Computed values

We ran r2SCAN+SOC on a (110)-oriented lanthanum yttrium sulfide surface (P2$_{1}$/m, monoclinic) (t$_{film}$ = 10.6 Å) and found that its ionization potential (IP) is 6.09 eV. We ran r2SCAN+D3(BJ) on an isolated sheet of boron monoselenide (R3m, rhombohedral) (1L nanosheet) and found that its ionization potential (IP) is 5.85 eV. We ran TASK on a (010)-oriented CaLaAgTe$_{3}$ surface (P2$_{1}$/m, monoclinic) (t$_{film}$ = 10.8 Å) and found that its ionization potential (IP) is 4.80 eV. When the (001) surface of Pb4CdS5 (I4/m) (11.7 Å film) is calculated with DFT (r2SCAN), the ionization potential (IP) is 4.68 eV. We ran HISS on the (110) surface of Rb2PdF3Br (Amm2) (9.0 Å film) (remark: doubtful: the cells may differ in a second way, such as a distortion that only some of them made, so their differences needn't come from the stated change) and found that its ionization potential (IP) is 6.39 eV. When a (110)-oriented film of FrTlCl$_{3}$ (≈8 Å thick, Cl → I substitution at the outermost Cl sites) is calculated with hybrid DFT (HSE06), the ionization potential (IP) is 5.94 eV. When a (001)-oriented BaSiSe$_{3}$ surface (C2/m, monoclinic) (t$_{film}$ = 10.7 Å) is calculated with vdW-DF3-opt1, the ionization potential (IP) is 5.17 eV. We ran revTPSS on an isolated sheet of ordered AlTe$_{0.5}$Se$_{0.5}$ and found that its ionization potential (IP) is 5.36 eV. We ran vdW-DF3-opt2 on a (10$\bar{1}$0)-oriented Cs$_{3}$ClBr$_{2}$ surface (P$\bar{3}$m1, trigonal) (t$_{film}$ = 4.3 Å) and found that its ionization potential (IP) is 5.10 eV. We ran HSEsol+SOC on a (010)-oriented BaHOBr surface (Pnma, orthorhombic) (t$_{film}$ = 10.8 Å) and found that its ionization potential (IP) is 6.44 eV. When a (100)-oriented Ag$_{5}$F$_{4}$Br surface (I4/m, tetragonal) (t$_{film}$ = 3.9 Å) is calculated with HSEsol, the ionization potential (IP) is 6.23 eV. When the (010) surface of SrLaAgSe3 (P21/m) (8.5 Å film) is calculated with hybrid DFT (HSE06), the ionization potential (IP) is 5.39 eV.